First-principles data

| crystal | space group | method | remark | mixing energy relative to Sb2S3 and Bi2S3 in the C2/m structure [meV atom⁻¹] |
|---|---|---|---|---|
| BiSbS3 | Cm | PET-OMAD-S+D3(BJ) (machine-learned potential) | doubtful: the cell and its end members may not have kept one structure | 3.397 |